Simulation summary

## FePd2Au (P4/mmm), (110) surface, 7.8 Å film
HSE12s results
theoretical bandgap: 0.0 eV

## (100)-oriented tetragonal MgPt<sub>2</sub>Ni surface (I4/mmm), film thickness 7.8 Å
DFT (r2SCAN) results
specific surface energy: 1.8 J m⁻²

## monoclinic SrAuBiSe<sub>3</sub> (P2<sub>1</sub>/m)
PET-MAD-S 1.6+D3(BJ) (machine-learned potential) results
lowest optical phonon frequency at Γ (imaginary shown as negative): 24.38 cm-1

## monoclinic Ti<sub>2</sub>Se<sub>5</sub>S (Pm)
HSE06+D3 results
energy of mixing ΔE<sub>mix</sub> (reference states: TiS<sub>3</sub> and TiSe<sub>3</sub>, both in space group P21/m): 5.087 meV/atom

## (100)-oriented tetragonal Zr<sub>2</sub>ZnAl surface (I4/mmm), film thickness 10.7 Å
hybrid DFT (HSE06) results
density of states within about 0.2 eV of the Fermi energy: 0.716 states/eV per atom

## (001)-oriented orthorhombic AgAsS surface (Pnma), film thickness 11.8 Å
DFT (LDA) results
remark: doubtful: it includes the strain energy of another functional's geometry
specific surface energy: 0.9 J m⁻²

## Bi4Ta2O11 (P-1), Zr substituting for Ta (site 1 of 2), 1 in 4
SCAN results
cell spin magnetic moment: 1 Bohr magnetons
maximum local spin moment: 0.168 Bohr magnetons

## Fe3InPb2 (Cmmm)
PET-OMat-S (machine-learned potential) results
volume per atom: 20 A^3/atom

## (001)-oriented monoclinic NiFe<sub>2</sub>Se<sub>4</sub> surface (C2/m), film thickness 5.2 Å
PBEsol+DMFT results
largest long-lived d-shell local moment in the paramagnetic state: 0.557 Bohr magnetons
highest instantaneous on-site magnetic moment of the d electrons: 1.887 Bohr magnetons
quasiparticle mass enhancement 1/Z: 1.499

## hexagonal CoIn<sub>6</sub>Bi<sub>2</sub> (P-62m)
DFT (r2SCAN) results
volume per atom: 26 A^3/atom

## tetragonal YNbAsO (P4/nmm)
DFT (LDA) results
density of states within about 0.2 eV of the Fermi energy: 0.550 states/eV per atom

## Ca2Pd3AuSi4 (P-4m2), neutral Ca vacancy, 40-atom cell, from the pure elements
DFT-PBEsol results
defect formation enthalpy ΔH<sub>f</sub>: 3.7 eV

## (001)-oriented beta-LiSn surface (I4<sub>1</sub>/amd), film thickness 17.1 Å
DFT (r2SCAN) results
vacuum work function: 4.0 eV

## tetragonal Y<sub>2</sub>TaPd<sub>9</sub> (P4/mmm), neutral Y-site vacancy (V<sub>Y</sub>), 24-atom simulation cell
DFT (r2SCAN) results
density of states within about 0.4 eV of the Fermi energy: 0.478 states/eV per atom

## TiVMoPt (F-43m), (110) surface, 4.3 Å film
PET-MAD-S 1.6 (machine-learned potential) results
specific surface energy: 2.4 J m⁻²

## hexagonal MoFeGa (P-62m)
SCAN+rVV10 results
remark: doubtful: the average over energy may be far from the value at the Fermi level itself, and can even change the other way
density of states within about 0.4 eV of the Fermi energy: 0.506 states/eV per atom

## tetragonal MgScCo<sub>4</sub>B<sub>4</sub> (P4/mmm), Zn on the Mg site (Zn<sub>Mg</sub>), on 1 of 4 sublattice sites
r²SCAN+rVV10 results
density of states within about 0.4 eV of the Fermi energy: 0.371 states/eV per atom

## triclinic TiHf<sub>2</sub>NbTe<sub>8</sub> (P1)
r²SCAN+D3(BJ) results
cell parameter a: 3.838 Å
b lattice parameter: 6.663 Å
unit-cell parameter c: 13.98 Å

## tetragonal CoPdNi<sub>4</sub> (P4mm)
DFT-PBEsol results
stiffness matrix element C13: 183.4 GPa
stiffness matrix element C33: 292.5 GPa
stiffness matrix element C44: 143.2 GPa
maximum local spin moment: 1.811 Bohr magnetons
isotropic Poisson ratio (VRH): 0.301
polycrystalline longitudinal sound velocity: 6.031 km s⁻¹

## antifluorite magnesium germanide (Fm-3m), Ir on the Mg site (Ir<sub>Mg</sub>), on 1 of 32 sublattice sites
vdW-DF2 results
remark: doubtful: the moment doesn't fit the electron count, so bands are partly filled on this k-mesh
cell spin magnetic moment: 1.815 Bohr magnetons
maximum local spin moment: 0.653 Bohr magnetons

## Pt<sub>2</sub>Zn<sub>4</sub>AlSi, (11-20) film, ~10 Å thick, indexed on the ordered crystal's axes, outermost Pt replaced by Ni
DFT-PBEsol results
density of states within about 0.2 eV of the Fermi energy: 0.314 states/eV per atom

## InGa3AlN5 (R3m), neutral In-on-Ga antisite (site 3 of 3), 40-atom cell
DFT-PBEsol results
theoretical maximum gap around the Fermi energy: 0.832 eV
theoretical E<sub>gap</sub> (HOMO-LUMO): 0.832 eV

## monoclinic Ba<sub>2</sub>CaPt<sub>7</sub>B<sub>2</sub> (C2/m), neutral B-site vacancy (V<sub>B</sub>), 36 atoms per supercell, pure elements as reference
r²SCAN+SOC results
remark: doubtful: it includes the strain energy of another functional's geometry
defect formation enthalpy ΔH<sub>f</sub>: 1.3 eV

## tetragonal MgPd<sub>14</sub>Sb (P4/mmm), Pt on the Pd site (Pt<sub>Pd</sub>) (site 1 of 5), on 1 of 28 sublattice sites
PET-MAD-S 1.6 (machine-learned potential) results
substitution energy E<sub>sub</sub>: -0.2 eV